First-principles data

crystal & symmetry & theory & cell volume per atom [Å3/atom] \\
\hline
trigonal Nb$_2$CN & P3m1, no. 156 & DFT-PBEsol & 13 \\